First-principles data

formula & symmetry & case & functional & result \\
\hline
Si6 V1 W2 & #71 & at 8 gigapascals & r2SCAN & longest distance from Si to its first shell of neighbours 2.638 Å; change in volume -3.371 % \\
C6 Ge1 Si3 & #8 & +1.2% [100] uniaxial strain & r2SCAN & longest distance from Si to its first shell of neighbours 1.972 Å; mean transverse strain -0.127 % \\
C2 Si2 Ta1 Ti3 & #25 & at 3 gigapascals & r2SCAN & longest distance from Si to its first shell of neighbours 3.048 Å; change in volume -1.763 % \\
Ge1 Mo1 Si2 Ti4 & #44 & - & r2SCAN & longest distance from Si to its first shell of neighbours 2.901 Å \\
anticotunnite Mg$_2$Si & - & +1.6% [001] uniaxial strain & r2SCAN & longest distance from Si to its first shell of neighbours 3.083 Å; mean transverse strain -0.319 % \\
O3 Si1 Zn1 & #72 & -2% [001] uniaxial strain & r2SCAN & longest distance from Si to its first shell of neighbours 1.617 Å; mean transverse strain 1.019 % \\
Ca2 Co2 N1 Si1 & #71 & under biaxial strain of -1.5% in the (010) plane & r2SCAN & longest distance from Si to its first shell of neighbours 2.239 Å; strain normal to the (010) plane 0.702 % \\
H-type La$_2$Si$_2$O$_7$ & - & -0.75% [010] uniaxial strain & r2SCAN & longest distance from Si to its first shell of neighbours 1.668 Å; mean transverse strain 0.110 % \\
Co1 Rh1 Si1 Ti1 & #65 & - & r2SCAN & longest distance from Si to its first shell of neighbours 2.890 Å \\
Pt6GeSi2 & Fmmm & -0.8% biaxial strain in the (001) plane & r2SCAN & longest distance from Si to its first shell of neighbours 2.475 Å; strain normal to the (001) plane 0.544 % \\
Co2 Ni3 Si10 & #71 & under biaxial strain of +1.2% in the (001) plane & r2SCAN & longest distance from Si to its first shell of neighbours 2.738 Å; strain normal to the (001) plane -0.828 % \\
C1 Si4 Sn3 & #25 & under biaxial strain of -2% in the (001) plane & r2SCAN & longest distance from Si to its first shell of neighbours 2.543 Å; strain normal to the (001) plane 1.605 % \\
Mo1 Si3 Ti4 & #65 & - & r2SCAN & longest distance from Si to its first shell of neighbours 3.038 Å \\
Si3Ge4 & C2/m & at 4 GPa & r2SCAN & longest distance from Si to its first shell of neighbours 2.372 Å; change in volume -4.266 % \\
Ge2 Si2 Sn1 & #44 & +1.5% [100] uniaxial strain & r2SCAN & longest distance from Si to its first shell of neighbours 2.577 Å; mean transverse strain -0.308 % \\
Si5Ge4Sn & Imm2 & -1.2% uniaxial strain along [001] & HSE06 & longest distance from Si to its first shell of neighbours 2.540 Å; mean transverse strain 0.331 % \\